Calculated properties

With DD-PBE0 on HSE06 geometries, we obtain for a missing oxygen atom complexed with a zirconium substitutional on lanthanum in hexagonal lanthanum sesquioxide (charge +2, spin 1/2, on the O site with 4 La at a mean 2.39 Å, about C3v symmetry, nucleus: La with 7 O at 2.35 to 2.79 Å, 3.72 Å from the atom with the most spin) (remark: hardly checked against measurements for such a metal; the orbital term is left out, and may be large; the isotropic part lacks core polarization) an A_iso(¹³⁹La) of 37.3 MHz and an anisotropic ¹³⁹La hyperfine coupling constant b (A∥ = a + 2b) of 3.50 MHz.
With optB88-vdW//rev-vdW-DF2, we obtain for the reaction Si3H8* → SiH3SiH2SiH2* + H* on Si-terminated MnP-type RhSi(011) (axes b < a < c) precovered with 4.4 PF3 per nm² (1.58 nm² cell) (remark: the same calculation in rev-vdW-DF2 missed its lab check on clean surfaces' barriers; the saddle has no imaginary mode on a rigid slab; the clean surface was searched harder than the layer; it binds differently on the clean surface) a transition-state energy relative to that on the clean surface, both referenced to the gas phase of 0.45 eV.
With PBEsol on r²SCAN geometries, we obtain for a magnesium substitutional on tantalum in tantalum(III) nitride in #187 (rich limits set by the pure elements or spontaneous vacancies, ignoring other compounds) (remark: not checked against measurements) a solution energy of Mg under Ta-rich conditions, relative to bulk Mg of 2.48 eV and a solution energy of Mg under N-rich conditions, relative to bulk Mg of -0.19 eV.
With r²SCAN+rVV10, we obtain for ZnEt2 adsorbed on hydroxylated MgO(111), with 13.1 bridging OH per nm² (coverage 1.09 per nm², intact) (remark: not checked against measurements) an adsorbate binding energy Eb (more negative = stronger binding) of -0.74 eV.
With PBEsol on HSE06 geometries, we obtain for a missing oxygen atom complexed with a silicon substitutional on hafnium in ordered Hf0.5Zr0.5O2 in #7 (polar orthorhombic phase, Hf and Zr in alternate (001) planes, charge +1, spin 1/2, on the O site with 2 Hf and 2 Zr at a mean 2.19 Å, about C1 symmetry, nucleus: Hf with 7 O at 2.07 to 2.26 Å, 3.77 Å from the atom with the most spin) (remark: hardly checked against measurements for such a metal; this charge is never the stable one; the isotropic part lacks core polarization) a Hf-177 isotropic HFCC of 12.8 MHz and an axial part (A∥ − A_iso)/2 of the ¹⁷⁷Hf hyperfine tensor of 0.53 MHz.
With r²SCAN+rVV10, we obtain for the etch step HBr(g) → Br (on 1 Al) + H (on 1 O) (HBr splitting its H-Br bond, starting over Al and O) on hydroxylated α-Al2O3(1-102), with 4.1 terminal OH and 4.1 bridging OH per nm² (1.22 nm² cell) (remark: charges from the smooth valence density) a combined Bader charge of the atoms originally in the gas phase, with the products still adsorbed of -0.11 e.
Calculations on the oxygen self-interstitial complexed with a titanium substitutional on hafnium in ferroelectric orthorhombic hafnium(IV) oxide (charge +1, spin 1/2, about C1 symmetry, nucleus: O with 1 Ti at 1.99 Å and 2 Hf at 2.09 to 2.12 Å, 3.34 Å from the atom with the most spin) with HSE06 hybrid DFT (remark: this charge is never the stable one; the electron may be partly the host's own) yield a p contribution to the site's PAW-sphere spin magnetisation of 0.017 electrons.
With HSE06 on r²SCAN geometries, we obtain for an O atom (bonded to 3 In and 1 Ga; to 3 In without the defect; 2.85 Å from the defect) at interstitial H (charge +1; as a hydroxyl; nearest metals Ga at 2.5 Å, In at 2.6 Å, Ga at 2.6 Å, Ga at 2.7 Å and In at 2.8 Å) in amorphous In-Ga mixed oxide with a molar In-to-Ga ratio of 1:1 (remark: such values missed their lab check; a learned potential made the glass; includes a lasting rearrangement of the glass) a ¹⁷O quadrupole coupling constant (C_Q) of 2.11 MHz.
Calculations on a surface Cu atom (bonded to O, and to O of the adsorbate; 0.6 Å below the adsorbate-free surface's top heavy atom) beside intact adsorbed acetic acid on pristine Cu2O (111) facet (coverage 0.81 per nm²) with PBEsol ΔSCF on r²SCAN+rVV10 geometries (remark: its lab check passed, but had no case like this; another termination may be more stable; the surface is metastable, as it has a lower form; includes a rearrangement of the slab; less sure for a transition metal in a compound) yield a Cu 2p3/2 CLS relative to the substrate component of 0.28 eV.
With rev-vdW-DF2, we obtain for the band of the wag of CH2 bonded to C and O (mixed with the umbrella of CH3 bonded to C; 3 modes per cell) at the reacting site after the step O-H* + Si(OEt)4 → O-Si(OEt)3* + EtOH on a-InGaZnO4 (6.9 OH/nm²) (1.2 nm² cell) (remark: not checked against measurements; one small patch, and a learned potential made the glass; the product may have lower forms) an IR intensity per cell from the dynamic dipole normal to the surface of 3.0 km/mol.
With r2SCAN meta-GGA, we obtain for an O atom (bonded to 2 Ga and 1 Zn; 3.52 Å from the defect) at interstitial H (charge -1; as H on metal; nearest metals Zn at 1.7 Å, Ga at 1.8 Å, In at 2.6 Å, Ga at 3.0 Å and Zn at 3.0 Å) in amorphous mixed oxide of indium, gallium and zinc in the atomic proportions 2:1:3 (remark: not checked against measurements; a learned potential made the glass; usually not the lowest form at this charge; without the cell's charged background, about 0.2 eV higher per unit of positive charge; with the core hole its sign may differ) an O 1s binding energy shift in the initial-state approximation, relative to the O mean in the pristine film of -0.09 eV and an initial-state O 1s core-level shift (CLS) from the same atom's binding energy in the pristine structure of -0.01 eV.
With HSE06 on r²SCAN geometries, we obtain for an O atom (bonded to 2 In and 2 Zn; 3.38 Å from the defect) at an O vacancy (charge +2; the missing O was bonded to 3 In and 1 Zn; nearest metals In at 2.0 Å, Zn at 2.3 Å, In at 2.4 Å, In at 2.7 Å and In at 3.5 Å) in amorphous In-Zn mixed oxide with a molar In-to-Zn ratio of 1:3 (remark: such values missed their lab check; a learned potential made the glass; includes a lasting rearrangement of the glass) a ¹⁷O quadrupole coupling constant (C_Q) of 3.34 MHz.
Calculations on Ti_i in CDO (SiCOH), CH3/Si = 2/3 (mean over cells' lowest sites) with r2SCAN meta-GGA (remark: not checked against measurements; the glass is a bond-switching model) yield a (2+/+) thermodynamic transition level above the valence band edge of 2.59 eV and a (+/0) thermodynamic transition level above the valence band edge of 3.93 eV.
Calculations on zinc monosulfide in #216 (in tension along [100], other stresses relaxed) with r2SCAN meta-GGA yield an E_strain at tensile strain ε = 1% of 0.4 meV/atom, an E_strain at tensile strain ε = 2.5% of 2.5 meV/atom, an E_strain at tensile strain ε = 5% of 9.9 meV/atom, an E_strain at tensile strain ε = 7.5% of 22.5 meV/atom, an E_strain at tensile strain ε = 10% of 40.5 meV/atom and an E_strain at tensile strain ε = 12.5% of 64.1 meV/atom.
With rev-vdW-DF2//r²SCAN+rVV10, we obtain for the reaction Al* + F* + HCOOH(g) → Al(HCOO)* + HF(g) at a top Al atom (originally bonded to 3 N and 3 F) on AlN(0001) with 0.75 ML F (relative to top-layer Al) (1.33 nm² cell) (remark: not checked against measurements; the polar slab has an unscreened field) a reaction energy of the ligand's uptake of -1.31 eV.
With r2SCAN meta-GGA, we obtain for the stack of N-terminated rock-salt TaN(111) (bottom) and fcc Rh(111) (top) (listed from the bottom up, matched at 3:4 surface cells, strained by up to 0.1%, each crystal's close-packed rows turned from the last one's by 30°) (remark: this method missed its lab check; an idealized interface; a layer is distorted or partly rebuilt; counted to the lower form of the bare face; it has moments that may be an artifact) a work of adhesion of Rh on TaN of 2.90 J m-2.
With r²SCAN ΔSCF on HSE06 geometries, we obtain for an O atom (bonded to 4 Hf at 2.08 to 2.42 Å; 2.1 Å from the defect's centre; 5.3 Å into the monoclinic HfO2 from the interface) at an O vacancy (charge +2; 5.9 Å into the monoclinic HfO2 from the interface) in a stack of monoclinic HfO2(001) on amorphous SiO2 (remark: atoms' shifts narrowly missed their lab check; one small model of the interface) an EB(O 1s) − mean EB(O 1s, interior of defect-free monoclinic HfO2) of 1.20 eV.
With rev-vdW-DF2, we obtain for the elementary step Al(CH3)3* → Al(CH3)2* + CH3* on IrAl(110) (Al/Ir termination) precovered with 2.9 CH2CHCH2 per nm² (1.02 nm² cell) (remark: this method missed its lab check on clean surfaces' barriers; no saddle, as the path falls straight to the products) a proposed-path peak energy vs. separately adsorbed products of 0.68 eV and a maximum energy along the proposed reaction path, relative to the gas-phase reactant of -1.40 eV.
With PBEsol with spin-orbit coupling, we obtain for α-In2Se3-type monolayer GaInS3 (S-Ga-S-In-S, bottom to top) (relaxed from a polar start, fourfold metal below and sixfold above) (remark: not checked against measurements) a theoretical band gap of 0.90 eV.
With ωB97M-V/SMD//B3LYP-D4, we obtain for the first transition state in the aqueous cleavage of the Si-N bond of Si(NH2)2-NH in the ring Si(NH2)2NH(SiH2NH)3 (a cluster model of silicon nitride) by water (helped by H3PO4) (3 further explicit waters, etchant at 1 mol/L, associative path; at this point: Si-O forms) a WBI(Si–N_leaving) of 0.83, an IAO partial charge of the central Si of 1.75 e, a leaving N atom charge (IAO) of -1.17 e and a Si-O Wiberg bond order (forming bond) of 0.04.
Calculations on Au on Ti's site in tetragonal SrTiO3 in I4/mcm (charge -2, spin 1/2, about C1 symmetry, nucleus: Ti with 6 O at 1.84 to 2.07 Å, 3.87 Å from the atom with the most spin) with PBEsol on HSE06 geometries (remark: this charge is never the stable one; some of the distortion may be the host's own) yield a spin-up minus spin-down electron count in the atom's Voronoi cell of 0.035 electrons.
With r²SCAN+rVV10, we obtain for wurtzite ZnO with 33.3% Mn on the cation sublattice (stress-free, one quasi-random Zn32Mn16O48 cell, uniform polarization reversal through the layered hexagonal structure) (remark: not checked against measurements; an electronic state is unsure; a structure has almost no gap, so the k-mesh may be too coarse) an energy barrier for polarization reversal of 72.3 meV per formula unit and a relative energy of the reversed state (initial state = 0, dopants not redistributed) of 0.1 meV per formula unit.
With harmonic transition-state theory on RPBE//rev-vdW-DF2, we obtain for the surface reaction HCOOH(ads) → COOH(ads) + H(ads) on Cp-covered Ir(211) (1.6 Cp nm⁻²) (1.82 nm² cell) a base-10 logarithm of the forward reaction rate constant in s⁻¹ at 200 °C of 10.8, a base-10 logarithm of the forward reaction rate constant in s⁻¹ at 300 °C of 11.1, a base-10 logarithm of the forward reaction rate constant in s⁻¹ at 400 °C of 11.3 and a log10 of the reverse rate coefficient in s⁻¹ per surface site at 300 °C, for unit coverages of the reacting species of 0.7.
Calculations on initially bare Au(100), after adsorbing 5.9 Cl per nm² (1.34 nm² cell) with rev-vdW-DF2//r²SCAN+rVV10 (remark: r2SCAN+rVV10 missed its lab check on level shifts) yield a work function (WF) of 6.31 eV and a change in work function from the unmodified surface of 1.00 eV.
With PBEsol ΔSCF on r²SCAN+rVV10 geometries, we obtain for a surface Co atom (bonded to H and 9 Co, and to Si of the adsorbate; 0.1 Å above the adsorbate-free surface's top heavy atom; one of 3 alike) beside the adsorbed product of the step SiH2* → SiH* + H* (earlier: SiH4 dissociates at its bond to H, then the fragment gives H to the face) on clean (0001) surface of cobalt (coverage 1.19 per nm²) (remark: its lab check passed, but had no case like this; the product may have lower forms; about the mean of a spin-split line) a Co 2p3/2 CLS relative to the substrate component of -0.07 eV.
With rev-vdW-DF2//r²SCAN+rVV10, we obtain for the etch step I(g) → I (on its neighbour Ge), with the surface's Ge-Ge (the named bond) parted, and Ge-H formed (the first reaction of I• near the Ge-Ge dimer bond of (*Ge)2(*GeH)GeI) on (2×1) Ge(100) with H on every dimer atom, one each (1.28 nm² cell) (remark: not checked against measurements; the radical is already chemically bound; without the halogen atom's spin-orbit coupling) a reactant adsorption energy before reaction (negative means binding) of -1.07 eV.
Calculations on a Zn atom (bonded to 4 O; 3.90 Å from the defect) at an O vacancy with one H 4.0 Å away (charge -1; as H on metal; the missing O was bonded to 4 Zn; the metals nearest to the vacant site are In at 1.9 Å, Zn at 2.0 Å, Zn at 2.0 Å, Zn at 2.0 Å and In at 3.2 Å) in amorphous In-Zn mixed oxide with a molar In-to-Zn ratio of 1:5 with LAK on r²SCAN geometries (remark: such values missed their lab check; a learned potential made the glass; it may ionize in a larger cell; metals trap two of the electrons, and in HSE06 such forms are almost never as stable as charge +1) yield a C_Q(⁶⁷Zn) of 33.8 MHz.
With G0W0@ωB97X-D3(BJ)//ωB97X-D3(BJ), we obtain for gaseous ZrCl2(OiPr) (name: dichloro(isopropoxo)zirconium) (remark: not checked against measurements) an electron binding energy of occupied level 1, numbered downward from the highest with degenerate levels taken together of 7.3 eV, an electron binding energy of occupied level 2, numbered downward from the highest with degenerate levels taken together of 11.1 eV, an electron binding energy of occupied level 3, numbered downward from the highest with degenerate levels taken together of 11.4 eV, an electron binding energy of occupied level 4, numbered downward from the highest with degenerate levels taken together of 11.7 eV, an electron binding energy of occupied level 5, numbered downward from the highest with degenerate levels taken together of 11.9 eV and an electron binding energy of occupied level 6, numbered downward from the highest with degenerate levels taken together of 12.6 eV.
Calculations on polar orthorhombic (Pca21) Hf0.5Zr0.5O2 with Er on 6.25% of the cation sites and compensating vacancies on 1.56% of the O sites ((111) film at 0% biaxial strain, one quasi-random Hf15Zr15Er2O63 cell, uniform polarization reversal through the tetragonal structure) with DFT-LDA (remark: not checked against measurements) yield an energy barrier for polarization reversal of 42.3 meV per formula unit, a relative energy of the reversed state (initial state = 0, dopants not redistributed) of 13.1 meV per formula unit and a Ps along c (ΔP/2) of 51.6 μC/cm².
Calculations on an O atom (of a hydroxyl; neighbours Zn at 1.99 Å (which has 4 O), Zn at 2.13 Å (4 O), In at 2.29 Å (6 O); H at 0.989 Å; 0.99 Å from the defect) at interstitial H (charge +1; as a hydroxyl; nearest metals Zn at 2.5 Å, Zn at 2.5 Å, In at 2.7 Å, In at 2.9 Å and Zn at 3.1 Å) in amorphous In-Zn mixed oxide with a molar In-to-Zn ratio of 1:2 with r²SCAN with half a core hole (remark: such values missed their lab check; a learned potential made the glass; includes a lasting rearrangement of the glass) yield an oxygen K-edge absorption threshold shift ΔE relative to the same atom in the absence of the defect of 1.94 eV and a defect-induced shift of the same atom's O K-edge absorption centroid of 1.67 eV.
Calculations on iridium in an interstitial position in β-trisilicon tetranitride in #176 (charge -2, spin 1/2, about C3h symmetry, nucleus: Si with 4 N at 1.72 to 1.74 Å, 6.05 Å from the atom with the most spin, mean of 6 alike) with HSE06 hybrid DFT (remark: this charge is never the stable one; the isotropic part lacks core polarization) yield a ²⁹Si isotropic hf coupling (Axx + Ayy + Azz)/3 of -1.15 MHz and a b(²⁹Si) (A∥ = a + 2b) of -0.05 MHz.
With PBEsol ΔSCF on HSE06 geometries, we obtain for an O atom (bonded to 2 Ge at 1.74 to 1.75 Å with an angle of 135°; 2.6 Å from the defect's centre; 2.8 Å into the amorphous GeO2 from the interface) at an O vacancy (charge 0; 2.6 Å into the amorphous GeO2 from the interface) in a stack of GeO2 on (001) germanium (remark: atoms' shifts narrowly missed their lab check; one small model of the interface) an O 1s BE shift vs. the same atom without the defect of 0.18 eV, an O 1s binding-energy shift excluding final-state screening, vs. the same atom with no defect of 0.28 eV and a final-state term of ΔEB(O 1s) relative to the same atom in the defect-free model of -0.10 eV.